DFT results

Q: What does PBEsol ΔSCF on r2SCAN+rVV10 geometries give for a Ta atom (bonded to 5 Cl, and to N of the surface) of intact adsorbed TaCl5 on β-Si₃N₄(0001) slab terminated by 6.0 NH₂ and 6.0 NH per square nanometer of surface (at a coverage of 0.67/nm²) (remark: not checked against measurements; a bond of the surface opens; less sure, as electrons probably drifted into a level that the hole pulls down; less sure for a transition metal in a compound)?
A: The ΔBE(Ta 4f7/2) vs. gas-phase TaCl₅ (reference Ta bonded to 5 Cl) is -3.96 eV.

Task: estimate the r2SCAN ΔSCF on r2SCAN+rVV10 geometries result for a Ta atom (in Cl3Ta; bonded to 3 Cl, and to 2 O of the surface) of the adsorbed product of the step O-H* + O-TaCl4* → (O)2TaCl3* + HCl (earlier: TaCl5 binds at O-H and loses Cl as HCl) on am-SiO₂ with a surface OH concentration of 4.1 per nm² (at a coverage of 0.69/nm²) (remark: not checked against measurements; one small patch, and a learned potential made the glass; the surface is metastable, as it has a lower form; the product may have lower forms; less sure for a transition metal in a compound).
Answer: ΔBE(Ta 4f7/2) vs. gas-phase TaCl₅ (reference Ta bonded to 5 Cl) -0.60 eV, initial-state contribution to the tantalum 4f7/2 chemical shift from tantalum with 5 bonded chlorine neighbours in TaCl₅ vapour -0.14 eV and screening contribution to the Ta 4f7/2 binding energy shift with respect to Ta bound to 5 Cl atoms in gaseous TaCl₅ -0.46 eV

Task: estimate the RPBE ΔSCF on r2SCAN+rVV10 geometries result for a Ta atom (bonded to 4 N) of gaseous (tert-butylimido)tris(dimethylamido)tantalum (Ta(NtBu)(NMe2)3) (in the isolated-molecule limit) (remark: its lab check passed, but lacked some of these elements; less sure for a transition metal in a compound).
Answer: ΔBE(Ta 4f7/2) vs. gas-phase TaCl₅ (reference Ta bonded to 5 Cl) -4.64 eV

Q: What does HSE06 ΔSCF on r2SCAN+rVV10 geometries give for a Ta atom (in Cl4Ta; bonded to 4 Cl, and to 3 O of the surface) of the adsorbed product of the step O-H* + TaCl5 → O-TaCl4* + HCl on hydroxylated α-Al₂O₃ (0001) facet with bridge-bonded OH at a surface concentration of 15.3/nm² (at a coverage of 0.73/nm²) (remark: not checked against measurements; the product may have lower forms; less sure for a transition metal in a compound)?
A: The ΔBE(Ta 4f7/2) vs. gas-phase TaCl₅ (reference Ta bonded to 5 Cl) is -2.95 eV.

Task: estimate the RPBE ΔSCF on r2SCAN+rVV10 geometries result for a Ta atom (bonded to 5 Cl, and to Co and 3 Si of the surface) of intact adsorbed TaCl5 on uncovered (111) face of CoSi₂ with a terminal silicon–cobalt–silicon trilayer (at a coverage of 0.91/nm²) (remark: not checked against measurements; at best metastable, as a reacted form is lower; less sure for a transition metal in a compound).
Answer: Ta 4f7/2 CLS relative to Ta coordinated to 5 Cl in an isolated TaCl₅ molecule, with the pre-adsorption surface work function added -3.75 eV

Q: What does HSE06 ΔSCF on r2SCAN+rVV10 geometries give for a Ta atom (in C10H30N5Ta; bonded to 5 N, and to O of the surface) of reacted Ta(NMe2)5 (split into C8H24N4Ta (on Ga and O) and C2H6N (on Ga)) on pristine surface of amorphous InGaZnO₄ (at a coverage of 0.86/nm²) (remark: not checked against measurements; one small patch, and a learned potential made the glass; other products may be lower; less sure for a transition metal in a compound)?
A: The core-level Ta 4f7/2 binding-energy shift (relative to Ta bonded to 5 N in gaseous Ta(NMe2)5) is 1.55 eV.

Task: estimate the RPBE ΔSCF on r2SCAN+rVV10 geometries result for a surface Ta atom (bonded to 5 N, and to O of the adsorbate; 0.6 Å below the adsorbate-free surface's top heavy atom; one of 2 alike) beside reacted EtCOOH (split into C3H5O2 (on Ta) and H (on Ta)) on distorted form of the adsorbate-free c-TaN(100) surface (at a coverage of 0.65/nm²) (remark: its lab check passed, but had no case like this; the thin slab distorts; the surface is metastable, as it has a lower form; the slab is probably too thin, so it may be 0.4 eV off; other products may be lower).
Answer: Ta 4f7/2 BE shift from the substrate signal -0.12 eV

Task: estimate the r2SCAN ΔSCF on r2SCAN+rVV10 geometries result for a Ta atom (in C8H24N4Ta; bonded to 4 N, and to Si of the surface) of reacted Ta(NMe2)5 (split into C6H18N3Ta (on Si) and 2 × C2H6N (on Si)) on Si(100)-p(2×2) (clean, buckled dimers) (at a coverage of 0.85/nm²) (remark: not checked against measurements; other products may be lower; less sure, as electrons probably drifted into a level that the hole pulls down; less sure for a transition metal in a compound).
Answer: core-level Ta 4f7/2 binding-energy shift (relative to Ta bonded to 5 N in gaseous Ta(NMe2)5) 0.80 eV and final-state (screening) part of the Ta 4f7/2 shift (relative to Ta bonded to 5 N in gaseous Ta(NMe2)5) -1.77 eV

Q: What does RPBE ΔSCF on r2SCAN+rVV10 geometries give for a Ta atom (bonded to 5 I) of gaseous tantalum pentaiodide (TaI5) (isolated molecule) (remark: its lab check passed, but lacked some of these elements; less sure for a transition metal in a compound)?
A: The ΔBE(Ta 4f7/2) vs. gas-phase TaCl₅ (reference Ta bonded to 5 Cl) is -1.57 eV.

Task: estimate the r2SCAN ΔSCF on r2SCAN+rVV10 geometries result for a Ta atom (bonded to 5 N) of gaseous pentakis(dimethylamido)tantalum (Ta(NMe2)5) (in the isolated-molecule limit) (remark: its lab check passed, but lacked some of these elements; less sure for a transition metal in a compound).
Answer: ΔBE(Ta 4f7/2) vs. gas-phase TaCl₅ (reference Ta bonded to 5 Cl) -4.47 eV, initial-state contribution to the tantalum 4f7/2 chemical shift from tantalum with 5 bonded chlorine neighbours in TaCl₅ vapour -4.01 eV and screening contribution to the Ta 4f7/2 binding energy shift with respect to Ta bound to 5 Cl atoms in gaseous TaCl₅ -0.46 eV

Task: estimate the RPBE ΔSCF on r2SCAN+rVV10 geometries result for a Ta atom (in C10H31N5Ta, which has no bond to the surface; bonded to 5 N) of reacted Ta(NMe2)5 (turned into C10H31N5Ta (with H from the slab, with no bond to the surface)) on (0001) surface of ruthenium with every fcc hollow occupied by one hydrogen atom (at a coverage of 0.99/nm²) (remark: not checked against measurements; other products may be lower; the hole is probably overscreened in this small cell; a charge-transfer final state, so the main line may lie higher; less sure for a transition metal in a compound).
Answer: core-level Ta 4f7/2 binding-energy shift (relative to Ta bonded to 5 N in gaseous Ta(NMe2)5, after adding the adsorbate-free surface's work function) 0.64 eV

Task: estimate the r2SCAN ΔSCF on r2SCAN+rVV10 geometries result for a Ta atom (in C10H31N5Ta; bonded to 5 N, and to O of the surface) of reacted Ta(NMe2)5 (turned into C10H31N5Ta (with H from the slab, on Hf and O)) on hydroxylated monoclinic HfO2(-111), with 2.3 terminal OH and 2.3 bridging OH per nm² (coverage 0.76 per nm²) (remark: not checked against measurements; other products may be lower; less sure for a transition metal in a compound).
Answer: core-level Ta 4f7/2 binding-energy shift (relative to Ta bonded to 5 N in gaseous Ta(NMe2)5) 0.17 eV, initial-state part of the Ta 4f7/2 shift (relative to Ta bonded to 5 N in gaseous Ta(NMe2)5) 1.03 eV and final-state (screening) part of the Ta 4f7/2 shift (relative to Ta bonded to 5 N in gaseous Ta(NMe2)5) -0.86 eV

Q: What does r2SCAN ΔSCF on r2SCAN+rVV10 geometries give for a Ta atom (bonded to 5 O) of gaseous pentamethoxotantalum (Ta(OMe)5) (in the isolated-molecule limit) (remark: its lab check passed, but lacked some of these elements; less sure for a transition metal in a compound)?
A: The ΔBE(Ta 4f7/2) vs. gas-phase TaCl₅ (reference Ta bonded to 5 Cl) is -2.45 eV, the initial-state contribution to the tantalum 4f7/2 chemical shift from tantalum with 5 bonded chlorine neighbours in TaCl₅ vapour is -2.73 eV and the screening contribution to the Ta 4f7/2 binding energy shift with respect to Ta bound to 5 Cl atoms in gaseous TaCl₅ is 0.28 eV.

Q: What does PBEsol ΔSCF on r2SCAN+rVV10 geometries give for a Ta atom (bonded to 5 Cl, and to 3 Rh of the surface) of intact adsorbed TaCl5 on bare Rh(111) (coverage 1.01 per nm²) (remark: not checked against measurements; less sure for a transition metal in a compound)?
A: The Ta 4f7/2 CLS relative to Ta coordinated to 5 Cl in an isolated TaCl₅ molecule, with the pre-adsorption surface work function added is -3.92 eV.

Task: estimate the RPBE ΔSCF on r2SCAN+rVV10 geometries result for a Ta atom (bonded to 5 N, and to 2 Ir of the surface) of intact adsorbed Ta(NMe2)5 on bare Ir(111) (coverage 0.98 per nm²) (remark: not checked against measurements; partly dissociated, with a bond stretched by over 18%; less sure for a transition metal in a compound).
Answer: core-level Ta 4f7/2 binding-energy shift (relative to Ta bonded to 5 N in gaseous Ta(NMe2)5, after adding the adsorbate-free surface's work function) 0.49 eV

Q: What does PBEsol ΔSCF on r2SCAN+rVV10 geometries give for a Ta atom (in Cl4Ta; bonded to 4 Cl, and to 4 W of the surface) of reacted TaCl5 (split into Cl4Ta (on W) and Cl (on W)) on bare W(110) surface (at a coverage of 0.88/nm²) (remark: not checked against measurements; other products may be lower; less sure for a transition metal in a compound)?
A: The Ta 4f7/2 CLS relative to Ta coordinated to 5 Cl in an isolated TaCl₅ molecule, with the pre-adsorption surface work function added is -4.86 eV.

Q: What does PBEsol ΔSCF on r2SCAN+rVV10 geometries give for a Ta atom (bonded to 5 F, and to Ni of the surface) of intact adsorbed TaF5 on clean (110)-oriented NiAl surface (at a coverage of 1.08/nm²) (remark: not checked against measurements; less sure for a transition metal in a compound)?
A: The Ta 4f7/2 CLS relative to Ta coordinated to 5 F in an isolated TaF₅ molecule, with the pre-adsorption surface work function added is -5.07 eV.

Q: What does r2SCAN ΔSCF on r2SCAN+rVV10 geometries give for a Ta atom (in C8H24N4Ta; bonded to 4 N, and to 2 Si of the surface) of reacted Ta(NMe2)5 (split into C8H24N4Ta (on Si and Ti) and C2H6N (on Ti)) on bare C54-phase TiSi₂(001) (at a coverage of 0.64/nm²) (remark: not checked against measurements; the thin slab distorts; the surface is metastable, as it has a lower form; other products may be lower; less sure for a transition metal in a compound)?
A: The core-level Ta 4f7/2 binding-energy shift (relative to Ta bonded to 5 N in gaseous Ta(NMe2)5, after adding the adsorbate-free surface's work function) is -1.95 eV, the initial-state part of the Ta 4f7/2 shift (relative to Ta bonded to 5 N in gaseous Ta(NMe2)5, after adding the adsorbate-free surface's work function) is 0.61 eV and the final-state (screening) part of the Ta 4f7/2 shift (relative to Ta bonded to 5 N in gaseous Ta(NMe2)5, after adding the adsorbate-free surface's work function) is -2.56 eV.

Task: estimate the PBEsol ΔSCF on r2SCAN+rVV10 geometries result for a Ta atom (bonded to 5 N, and to N of the surface) of intact adsorbed Ta(NMe2)5 on clean (100)-oriented TiN surface (at a coverage of 0.86/nm²) (remark: not checked against measurements; less sure for a transition metal in a compound).
Answer: core-level Ta 4f7/2 binding-energy shift (relative to Ta bonded to 5 N in gaseous Ta(NMe2)5, after adding the adsorbate-free surface's work function) -1.85 eV